Calculated properties

r2SCAN run on ZnAlPSe [R3m] finished: Kurtz–Perry effective second-harmonic generation coefficient d_KP = 16.2 pm/V, largest second-harmonic generation d coefficient for all-parallel polarisations = 22.3 pm/V, Miller's ratio = 0.081 pm/V